DFT results

## NaAuO2 (Cmcm), (100) surface, 7.2 Å film
LDA results
IP: 4.91 eV

## Ba₄PoI₄ (C2/m, No. 12), (110) surface plane, 9.2 Å thick film
rev-vdW-DF2 results
IP: 2.87 eV

## Mg₂ZnN₂ (C2/m, No. 12), (100) surface plane, 13.9 Å thick film
PBEsol results
IP: 4.26 eV

## RbKAg₂Te₂ (P3̄m1, No. 164), (112̄0) surface plane, 11.8 Å thick film
SG4 results
IP: 4.20 eV

## Cs2PbCl6 (P-3m1), (10-10) surface, 18.9 Å film
PBEsol results
IP: 6.41 eV

## Sn4GeS5Se5, neutral S vacancy (site 2 of 5) in a sheet, 30-atom cell
r²SCAN results
remark: doubtful
IP: 6.31 eV

## Rb₂NaIrBr₆ (P3̄m1, No. 164), (101̄0) surface plane, 12.7 Å thick film
PBEsol results
IP: 4.81 eV

## Ca₄FeO₅ (I4/m, No. 87), (100) surface plane, 11.0 Å thick film
r²SCAN results
IP: 1.68 eV

## HfSeTe (P21/m), sheet, 2 layers
r2SCAN+D3(BJ) results
IP: 5.04 eV

## Na5GaGe2 (P21/m), (001) surface, 8.1 Å film
HISS results
IP: 2.81 eV

## W₄MoS₇Se₃ (Cm, No. 8), two-dimensional crystal, 1L
LDA results
remark: doubtful
IP: 5.88 eV

## BaY₂NiO₅ (Immm, No. 71), (100) surface plane, 5.6 Å thick film
HISS results
remark: not the ground state
IP: 5.23 eV

## Na₄LiI₅ (Immm, No. 71), (100) surface plane, 4.4 Å thick film
HSE12 results
IP: 6.78 eV

## CaAgAsO4 (I-4), (100) surface, 13.9 Å film
rMS-RPBEl results
IP: 5.42 eV

## Ba2CaWO6 (Fm-3m), (110) surface, 8.9 Å film
r²SCAN results
IP: 5.44 eV

## Ba2CuGe2O7 (P-421m), (100) surface, 12.7 Å film
PBEsol results
IP: 4.08 eV

## K₂CuIrH₆ (P3̄m1, No. 164), (112̄0) surface plane, 5.6 Å thick film
PBEsol results
IP: 3.22 eV

## Al₂PSb (R3m, No. 160), (112̄0) surface plane, 4.1 Å thick film
BEEF-vdW results
IP: 5.76 eV

## LiBiF₄ (I4₁/a, No. 88), (101) surface plane, 4.8 Å thick film
SCAN+rVV10 results
IP: 7.53 eV

## In2S3 (Pbam), sheet, 2 layers
mTASK results
IP: 6.65 eV

## W2MoSiC4 (P3m1), (11-20) surface, 4.7 Å film
r²SCAN results
IP: 4.67 eV

## SbPS4 (C2221), (110) surface, 10.9 Å film
TASK results
remark: doubtful: the cells may differ in a second way, such as a distortion that only some of them made, so their differences needn't come from the stated change
IP: 6.51 eV

## YAgS2, (001) film, about 12 Å thick (on the ordered crystal's own axes)
r²SCAN results
IP: 5.64 eV

## RaCd₂Sb₂ (P3̄m1, No. 164), (101̄1) surface plane, 11.1 Å thick film
HSE06 results
IP: 3.88 eV